First-principles data

Task: estimate the B2GP-PLYP-D3(BJ)//ωB97X-D3(BJ) result for the gas-phase ion-pair formation e⁻ + InMe(NMe3) → InMe⁻ + NMe3⁺ + e⁻ (remark: not checked against measurements).
Answer: 0 K thermochemical threshold energy 8.12 eV